We ran HSEsol on the (100) face of La3IrAu [Cmcm, no. 63] (8.3 Å film) and found that its theoretical E_gap is 0.0 eV.
We ran GW (G0W0@PBEsol) on Ca2MgS3 [P-3m1, no. 164] and found that its theoretical max. energy gap near EF is 4.107 eV and its theoretical energy separation between the highest filled and lowest empty states is 4.107 eV.
When neutral v_Sr in Ba3Sr3AgZn2 [P31m, no. 157] (27-atom cell) is calculated with r2SCAN, the average displacement of first-nearest-neighbor atoms away from the defect site is 0.360 Å and the maximum host-atom displacement is 0.555 Å.
We ran PBEsol on neutral v_Gd in Gd3Cu3Sb4 [I-43d, no. 220] (40-atom cell, from the pure elements) and found that its E_f is 4.2 eV.